We ran r²SCAN-D4//ωB97X-D3(BJ) on gaseous PF3 (name: phosphorus trifluoride) (remark: not checked against measurements) and found that its adiabatic ionization potential is 11.02 eV.

We ran CCSD(T)//ωB97X-D3(BJ) on gaseous NsBu2 (name: di-sec-butylaminyl radical) (remark: not checked against measurements) and found that its AIE (cation rearranges) is 4.59 eV, its vertical electron affinity EA_v is 0.61 eV and its anion VDE is 1.01 eV.

We ran ωB97M-V//ωB97X-D3(BJ) on gaseous PH(NHMe) (name: hydrido(methylamido)phosphorus) (remark: not checked against measurements) and found that its adiabatic ionization potential is 6.90 eV.

We ran ωB97M-V//ωB97X-D3(BJ) on gaseous SiH3OO (name: silylperoxyl radical) (remark: the ion is at best metastable) and found that its adiabatic ionization potential is 9.43 eV.